crystal & system & functional & remark & result \\
\hline
atomic F adsorbed on Si-terminated MnP-type RhSi(011) (axes b < a < c) precovered with 7.6 F per nm² & in-plane cell area 1.58 nm² & r²SCAN+rVV10//rev-vdW-DF2 & the same calculation in rev-vdW-DF2 missed its lab check on clean surfaces; the surface itself rearranges; the layer rearranges into a higher form than its reference, and a lower one may exist; an adsorbed state may be short-lived; the search may have missed a lower arrangement of the layer & adsorption energy E$_{ads}$ (negative = bound) -4.94 eV; change in adsorption energy relative to the clean surface (positive = weaker binding) 0.47 eV \\
AlCl3 adsorbed on Al-terminated RuAl(100) precovered with 2.5 acac per nm² & 1.61 nm² cell, acac: acetylacetonate & RPBE//rev-vdW-DF2 & the same calculation in rev-vdW-DF2 missed its lab check on clean surfaces & adsorption energy E$_{ads}$ (negative = bound) -0.69 eV \\
SiH$_{3}$CH$_{3}$ adsorbate on delta-Ni$_{2}$Si(100) indexed with b < a < c, Ni termination, precovered with CH$_{3}$ at 7.6 nm⁻² & in-plane cell area 1.05 nm² & optB88-vdW//rev-vdW-DF2 & the same calculation in rev-vdW-DF2 missed its lab check on clean surfaces & adsorption energy E$_{ads}$ (negative = bound) -0.33 eV \\
C2H6 adsorbed on bare β-Si3N4(0001) & coverage 0.67 per nm², intact & ωB97M-V//r²SCAN+rVV10 & not checked against measurements; the surface is metastable, as it has a lower form; at best metastable, as a reacted form is lower in r2SCAN+rVV10 & adsorption energy (negative if bound) -0.57 eV \\
Ti(NMe2)4 adsorbed on hydroxylated bixbyite In2O3(111), with 3.4 bridging OH per nm² & adsorbed as the whole molecule, 0.56 per square nanometre & HSE06-D3//r²SCAN+rVV10 & not checked against measurements; a bond of the surface opens & adsorption energy (negative if bound) -1.77 eV \\
Ni(iPr-amd)2 adsorbed on Al/Ni-terminated NiAl(110) precovered with 21.9 Ni per nm² & 1.64 nm² cell, iPr-amd: N,N'-diisopropylacetamidinate & RPBE//rev-vdW-DF2 & the same calculation in rev-vdW-DF2 missed its lab check on clean surfaces; may include the slab's own magnetism & adsorption energy E$_{ads}$ (negative = bound) -1.13 eV \\
N2H4 adsorbed on Ru(0001) precovered with 5.9 CH3 per nm² & 1.02 nm² cell & optB88-vdW//rev-vdW-DF2 & the same calculation in rev-vdW-DF2 missed its lab check on clean surfaces & adsorption energy E$_{ads}$ (negative = bound) -1.35 eV; change in adsorption energy relative to the clean surface (positive = weaker binding) 0.32 eV \\
adsorbed H$_{2}$ on Al-terminated Al$_{3}$Ti(110) carrying 21.4 pre-adsorbed H per nm² & in-plane cell area 1.4 nm² & RPBE//rev-vdW-DF2 & the same calculation in rev-vdW-DF2 missed its lab check on clean surfaces & adsorption energy E$_{ads}$ (negative = bound) 0.02 eV; change in adsorption energy relative to the clean surface (positive = weaker binding) 0.01 eV \\
SiCl4 adsorbed on Si-terminated C54-TiSi2(111) precovered with 8.8 CH3 per nm² & 1.36 nm² cell & RPBE//rev-vdW-DF2 & the same calculation in rev-vdW-DF2 missed its lab check on clean surfaces; the surface itself rearranges; may include a further rebuilding of the surface & adsorption energy E$_{ads}$ (negative = bound) 0.19 eV; change in adsorption energy relative to the clean surface (positive = weaker binding) -0.02 eV \\
AlH(CH$_{3}$)Cl on the (001) face of Al/Cu-terminated η2-CuAl in the b < c < a setting & - & rev-vdW-DF2 & this method missed its lab check & adsorption energy E$_{ads}$ (negative = bound) -2.06 eV; formation energy relative to Al(s), CH$_{4}$(g), HCl(g) and H$_{2}$(g) -2.08 eV \\
N$_{2}$H$_{4}$ on an unpassivated rutile SnO$_{2}$(110) surface & adsorbed as the whole molecule, 0.78 per square nanometre & ωB97M-V//r²SCAN+rVV10 & depends on the slab's thickness & adsorption energy (negative if bound) -2.55 eV \\
CF2 adsorbed on TiN(111), with a full layer of F in the places of the next N & coverage 1.08 per nm², intact & r²SCAN+rVV10 & not checked against measurements; an idealized termination; a bond of the surface opens & adsorption energy (negative if bound) -0.33 eV \\
F$_{2}$ on wurtzite-type ZnO(10$\bar{1}$0) bearing 3.0 singly coordinated OH, 3.0 bridging OH and 3.0 molecular H$_{2}$O per nm² & adsorbed as the whole molecule, 0.75 per square nanometre & rev-vdW-DF2//r²SCAN+rVV10 & not checked against measurements; at best metastable, as a reacted form is lower in r2SCAN+rVV10 & adsorption energy (negative if bound) -0.32 eV \\
Mo(PF3)6 adsorbed on Si-terminated tetragonal MoSi2(112) precovered with 3.6 CH3 per nm² & 1.65 nm² cell & rev-vdW-DF2 & this method missed its lab check on clean surfaces & adsorption energy E$_{ads}$ (negative = bound) -0.54 eV; change in adsorption energy relative to the clean surface (positive = weaker binding) -0.03 eV \\
pyridine adsorbed on a free monolayer of MoSe2 & adsorbed as the whole molecule, 0.66 per square nanometre & ωB97M-V//r²SCAN+rVV10 & not checked against measurements & adsorption energy (negative if bound) -0.57 eV \\
WCl6 adsorbed on Si-terminated tetragonal WSi2(112) precovered with 6.4 Cl per nm² & 1.24 nm² cell & optB88-vdW//rev-vdW-DF2 & the same calculation in rev-vdW-DF2 missed its lab check on clean surfaces; the surface itself rearranges; it may split as it lands; a ligand has nearly left the adsorbed molecule; the layer has a lower arrangement that the search missed; may include a further rebuilding of the surface & adsorption energy E$_{ads}$ (negative = bound) -0.90 eV \\
PH$_{3}$ adsorption on AlN(0001) with F coverage of three quarters relative to the top Al atoms & adsorbed as the whole molecule, 1.00 per square nanometre & RPBE-D3//r²SCAN+rVV10 & not checked against measurements; the slab has an unscreened polarization field; a bond of the surface opens & adsorption energy (negative if bound) -1.76 eV \\
aniline adsorbed on Si(100)-(2×1), with one Br on each dimer atom & adsorbed as the whole molecule, 0.85 per square nanometre & r²SCAN+rVV10 & not checked against measurements & adsorption energy (negative if bound) -0.47 eV \\
HCOOH adsorbed on Rh(211) with a precoverage of 2.8 CH$_{2}$CHCH$_{2}$ nm⁻² & in-plane cell area 1.07 nm² & RPBE//rev-vdW-DF2 & the same calculation in rev-vdW-DF2 missed its lab check on clean surfaces & adsorption energy E$_{ads}$ (negative = bound) 0.36 eV; change in adsorption energy relative to the clean surface (positive = weaker binding) 0.74 eV \\
WCl$_{5}$ on clean Si$_{0.5}$Ge$_{0.5}$(100)-p(2×2) with buckled dimers & adsorbed as the whole molecule, 0.82 per square nanometre & ωB97M-V//r²SCAN+rVV10 & the same calculation in r2SCAN+rVV10 missed its lab check; distant slab atoms move, so it may depend on the cell's size; one random arrangement of the alloy; at best metastable, as a reacted form is lower in r2SCAN+rVV10 & adsorption energy (negative if bound) -2.94 eV \\
PDMAT precursor on a clean Ti(0001) surface & adsorbed as the whole molecule, 0.84 per square nanometre & rev-vdW-DF2 & the same calculation in r2SCAN+rVV10 missed its lab check; the program warned about an electronic state; partly dissociated, with a bond stretched by over 18%; at best metastable, as a reacted form is lower in r2SCAN+rVV10 & adsorption energy (negative if bound) -2.42 eV \\
Ru(EtCp)2 adsorbed on chlorinated rutile TiO2(110), with 2.6 terminal Cl and 2.6 bridging Cl per nm² & adsorbed as the whole molecule, 0.87 per square nanometre & HSE06-D3//r²SCAN+rVV10 & not checked against measurements; its spin isn't that in which it was relaxed; the program warned about an electronic state; the gap nearly closes, so it's sensitive to the cell and method; depends on the slab's thickness & adsorption energy (negative if bound) -1.19 eV \\
Al(CH$_{3}$)$_{3}$ adsorbed on Mo(321) already carrying 5.4 I adatoms per square nanometre & in-plane cell area 1.11 nm² & r²SCAN+rVV10//rev-vdW-DF2 & the same calculation in rev-vdW-DF2 missed its lab check on clean surfaces; the layer rearranges into a higher form than its reference, and a lower one may exist; an adsorbed state may be short-lived & adsorption energy E$_{ads}$ (negative = bound) -0.97 eV; change in adsorption energy relative to the clean surface (positive = weaker binding) 1.87 eV \\
H2 adsorbed on Al/Rh-terminated RhAl(110) precovered with 4.9 I per nm² & 1.01 nm² cell & optB88-vdW//rev-vdW-DF2 & the same calculation in rev-vdW-DF2 missed its lab check on clean surfaces & adsorption energy E$_{ads}$ (negative = bound) -0.10 eV \\